DFT results

Formula, Space group, Case, Functional, Remark, Work function φ [eV]
CaMgNi2In4, Amm2, "(010) surface, 6.3 Å film", N12, -, 3.45
Y2FeC2(001) surface, C2/m, 11.3 Å film, HSE06 hybrid DFT, doubtful, 2.29
Ti2Ta, -, "(10-11)-oriented film, about 9 Å thick, with Sc for the outermost Ti", WC, -, 3.66
TaW5Mo4, P4/mmm, "(110) surface, 4.5 Å film", r2SCAN meta-GGA, -, 4.60